[TASK on r2SCAN geometries] O-substituted BAs (F-43m, 1.56% O occupancy on the As site, 5.7×10²⁰ cm⁻³), neutral dopants in a periodic supercell, undoped r2SCAN lattice parameters, C2v site symmetry, without SOC (remark: not checked against measurements; another form is close in energy, and other methods may prefer it): theoretical minority-spin in-gap impurity band centroid above the valence band edge = 1.47 eV, theoretical E_min − EV for the minority-spin impurity band in the band gap = 1.22 eV, theoretical E_top − E_VBM of the minority-spin in-gap impurity band = 1.60 eV, occupancy of the minority-spin in-gap impurity band = 0.0 %, O contribution to the minority-spin impurity band in the band gap = 4 %, degree of localisation of the minority-spin in-gap impurity band on the atoms neighbouring O = 36 %
[TASK on r2SCAN geometries] β-phase Ga2O3 (C2/m) doped on Ga sites to Pb/(Pb + Ga) = 1.67 at.% (6.3×10²⁰ Pb atoms/cm³), ordered array of neutral impurities, 6 nearest-neighbor O, pure host's r2SCAN lattice, local symmetry Cs, spin-orbit coupling neglected (remark: not checked against measurements; another form is close in energy, and other methods may prefer it): theoretical minority-spin in-gap impurity band centroid above the valence band edge = 3.11 eV, theoretical E_min − EV for the minority-spin impurity band in the band gap = 3.02 eV, theoretical E_top − E_VBM of the minority-spin in-gap impurity band = 3.13 eV, occupancy of the minority-spin in-gap impurity band = 0.0 %, Pb contribution to the minority-spin impurity band in the band gap = 40 %, degree of localisation of the minority-spin in-gap impurity band on the atoms neighbouring Pb = 48 %